r2SCAN+rVV10 gives the (331) surface of antifluorite Li2Te in Fm-3m a surface energy of 0.43 J/m².
DFT-r2SCAN predicts that the (110) face of Ti2Mg3O7 in Cmc2_1 has a surface energy of 1.08 J/m².
DFT-r2SCAN predicts that the (211) surface of La3ZrPd12 in Im-3m has a surface energy of 1.51 J/m².
r2SCAN+rVV10 predicts that the (010) surface of IrSbS in Pca21 has a surface energy of 1.14 J/m².
DFT-r2SCAN gives the (100) face of Ga2Ir2Y in P4/nmm a surface energy of 1.64 J/m².
DFT-r2SCAN predicts that the (211) face of AlBeTa4 in P4/mcc has a surface energy of 2.85 J/m².
r2SCAN+rVV10 gives the (001) face of HgY3Te2 in Immm a surface energy of 0.90 J/m².
DFT-r2SCAN predicts that the (10-11) surface of Mg2Ni3Zn in P63/mmc (no spin) has a surface energy of 1.64 J/m².